Calculated properties

[DFT (LDA)] TaNbN₂ [P3̄m1, #164], neutral Nb vacancy (VNb), supercell size: 36 atoms: density of electronic states g(E) within roughly 0.4 eV on either side of the Fermi level = 0.338 states/eV per atom
[DFT (PBEsol)] GdCo₂Si₂ [I4/mmm, #139], neutral Co-on-Si antisite (CoSi), supercell size: 40 atoms: density of electronic states g(E) within roughly 0.4 eV on either side of the Fermi level = 0.642 states/eV per atom, DOS spin polarization near E_F = -0.35 %, total spin magnetic moment of the cell = 1.154 μB, largest single-site spin moment (m_max) = 7.018 μB